Within r2SCAN meta-GGA, UZrPN2 in P3m1 is found to have a magnetic moment per atom of 0.00 μB/atom.